First-principles data

r2SCAN run on NbMoN [P4/nmm], (100) surface, 6.1 Å film finished: surface energy = 3.2 J/m²
PBEsol run on Sn3AuSb(0 0 1) surface [P21/c], 11.9 Å thin film finished: surface energy = 0.4 J/m²
r2SCAN+SOC run on Zn2Rh3Sb(11-20) surface [P-3m1], 8.7 Å thin film (remark: doubtful: it includes the strain energy of another functional's geometry) finished: surface energy = 1.3 J/m²
OFR2 run on BiNa2Rb(0 1 0) surface [Pmmn], 10.8 Å thin film (remark: doubtful: it includes the strain energy of another functional's geometry) finished: surface energy = 0.3 J/m²